Calculated properties

Within r2SCAN+rVV10, Cs3SbS3 (P213) (remark: without LO-TO splitting) is found to have an ω_max(Γ) of 340 1/cm.